Calculated properties

When BCl3 adsorbed on the bare (110) facet of Mo (0.89 intact molecules per nm²) is calculated with rev-vdW-DF2 (remark: at best metastable, as a reacted form is lower in r2SCAN+rVV10), the shortest interfacial Cl-Mo bond, adsorbate Cl to substrate Mo is 2.55 Å.